Simulation summary

macedonite (PbTiO3), Si-on-Pb substitution (SiPb) by r2SCAN with HSE06 band edges (remark: a lower state may be missing) → zero-phonon line for hole capture in charge state +1 2.25 eV, relaxation energy for hole capture in charge state +1 1.63 eV, avg. phonon energy (h⁺ capture at q = +1) 57 meV, lower bound on the electron–phonon coupling strength (Huang–Rhys S) for hole capture at defect charge +1 28.7, classical activation barrier to radiationless hole capture at a centre of charge +1 0.06 eV
tetragonal BaTiO3 (P4mm), Hf-on-Ba substitution (HfBa) by DD-RSH-CAM (remark: the perfect host is probably unstable at 0 K) → zero-phonon line for hole capture in charge state +1 3.63 eV, relaxation energy for hole capture in charge state +1 1.30 eV, avg. phonon energy (h⁺ capture at q = +1) 79 meV, lower bound on the electron–phonon coupling strength (Huang–Rhys S) for hole capture at defect charge +1 16.4, classical activation barrier to radiationless hole capture at a centre of charge +1 1.04 eV, PL band maximum ħω_max for radiative capture of a VBM hole in charge state +1 2.33 eV
ZnInGaO4 (R3m), interstitial Fe (Fe_i) by DD-RSH-CAM (remark: a lower state may be missing; the guest may have taken a host atom's site; this method missed its lab check on levels) → zero-phonon line for hole capture in charge state +2 3.41 eV, relaxation energy for hole capture in charge state +2 1.93 eV, PL band maximum ħω_max for radiative capture of a VBM hole in charge state +2 1.49 eV, PL FWHM (300 K, hole capture, initial charge +2) 0.83 eV
zincite (ZnO), Mo-on-Zn substitution (MoZn) by r2SCAN with HSE06 band edges (remark: an unsure finite-size correction) → zero-phonon line for hole capture in charge state +2 1.31 eV, relaxation energy for hole capture in charge state +2 1.10 eV, avg. phonon energy (h⁺ capture at q = +2) 65 meV, classical activation barrier to radiationless hole capture at a centre of charge +2 0.01 eV
sellaite (MgF2), Mo-on-Mg substitution (MoMg) by DD-RSH-CAM → zero-phonon energy for electron capture at a centre of charge +2 8.80 eV, Franck–Condon relaxation energy on electron trapping by the +2 charge state 1.90 eV, mean phonon energy ħω for electron capture at q = +2 76 meV, lower bound on the HR factor for electron capture at charge +2 25.1, classical electron capture barrier for charge state +2 6.26 eV, luminescence peak if a centre of charge +2 captures an electron radiatively 6.90 eV
2H-MoTe2, interstitial P (P_i) by DD-RSH-CAM (remark: a lower state may be missing; not converged with the cell's size; this method missed its lab check on levels) → zero-phonon line for hole capture in charge state 0 0.92 eV, relaxation energy for hole capture in charge state 0 0.11 eV, avg. phonon energy (h⁺ capture at q = 0) 24 meV, lower bound on the electron–phonon coupling strength (Huang–Rhys S) for hole capture at defect charge 0 4.5, classical activation barrier to radiationless hole capture at a centre of charge 0 1.54 eV, PL band maximum ħω_max for radiative capture of a VBM hole in charge state 0 0.81 eV
ordered Ge0.25Si0.75 (P-4m2), Re-on-Ge substitution (ReGe), alloy with ordered site occupancies by DD-RSH-CAM (remark: this method missed its lab check on levels) → zero-phonon energy for electron capture at a centre of charge 0 0.58 eV, Franck–Condon relaxation energy on electron trapping by the 0 charge state 0.05 eV, luminescence peak if a centre of charge 0 captures an electron radiatively 0.53 eV, emission FWHM at room temperature for electron capture in charge state 0 0.12 eV
rutile TiO2 (P42/mnm), interstitial Mn by DD-RSH-CAM (remark: a lower state may be missing; this method missed its lab check on levels) → zero-phonon energy for electron capture at a centre of charge +4 2.32 eV, Franck–Condon relaxation energy on electron trapping by the +4 charge state 1.39 eV, mean phonon energy ħω for electron capture at q = +4 78 meV, lower bound on the HR factor for electron capture at charge +4 17.8, classical electron capture barrier for charge state +4 0.16 eV, luminescence peak if a centre of charge +4 captures an electron radiatively 0.93 eV